DFT results

tetragonal Al3Zr5 (space group No. 140) by RPBE//rev-vdW-DF2 => harmonic formation enthalpy at 298 K -0.376 eV per atom
CsCl-type ruthenium aluminide by rev-vdW-DF2 => harmonic formation enthalpy at 298 K -0.626 eV per atom
PdAl (space group P213) by optB88-vdW//rev-vdW-DF2 (remark: counts from a falsely ferromagnetic state of an element) => harmonic formation enthalpy at 298 K -0.899 eV per atom
arsenopyrite-type rhodium diphosphide by RPBE//rev-vdW-DF2 (remark: not checked against measurements) => ΔfH at T = 298 K, harmonic, referenced to Rh(s) + black P -0.653 eV per atom
monoclinic copper(II) fluoride by RPBE//rev-vdW-DF2 (remark: not checked against measurements; open d shells are described poorly without a U) => enthalpy of formation at 298 K from solid Cu and F2 gas at 1 bar (harmonic approximation) -1.427 eV per atom
hexagonal ditantalum nitride (space group No. 162) by optB88-vdW//rev-vdW-DF2 (remark: not checked against measurements) => enthalpy of formation at 298 K from solid Ta and N2 gas at 1 bar (harmonic approximation) -1.003 eV per atom
monoclinic cobalt(II) iodide (space group No. 12) by r²SCAN+rVV10//rev-vdW-DF2 (remark: not checked against measurements; open d shells are described poorly without a U) => enthalpy of formation at 298 K from solid Co and I2 gas at 1 bar (harmonic approximation) -0.461 eV per atom
D023 hafnium trialuminide (space group No. 139) by RPBE//rev-vdW-DF2 => harmonic formation enthalpy at 298 K -0.384 eV per atom
orthorhombic B4Ta3 (space group No. 71) by rev-vdW-DF2 (remark: not checked against measurements) => harmonic formation enthalpy at 298 K -0.782 eV per atom
tetragonal NV8 (space group No. 136) by optB88-vdW//rev-vdW-DF2 (remark: not checked against measurements) => enthalpy of formation at 298 K from solid V and N2 gas at 1 bar (harmonic approximation) -0.362 eV per atom
monoclinic trititanium pentoxide (space group No. 12) by r²SCAN+rVV10//rev-vdW-DF2 (remark: not checked against measurements) => enthalpy of formation at 298 K from solid Ti and O2 gas at 1 bar (harmonic approximation) -3.281 eV per atom
alpha-molybdenum disilicide by optB88-vdW//rev-vdW-DF2 => harmonic formation enthalpy at 298 K -0.330 eV per atom
monoclinic tungsten tetrachloride (space group No. 12) by rev-vdW-DF2 (remark: not checked against measurements; has imaginary modes) => enthalpy of formation at 298 K from solid W and Cl2 gas at 1 bar (harmonic approximation) -1.004 eV per atom
orthorhombic Ru4Si3 (space group No. 62) by RPBE//rev-vdW-DF2 => harmonic formation enthalpy at 298 K -0.517 eV per atom
ZrZn22 (space group Fd-3m) by RPBE//rev-vdW-DF2 (remark: not checked against measurements) => harmonic formation enthalpy at 298 K -0.059 eV per atom
3R-zirconium dichloride by rev-vdW-DF2 (remark: not checked against measurements) => enthalpy of formation at 298 K from solid Zr and Cl2 gas at 1 bar (harmonic approximation) -1.860 eV per atom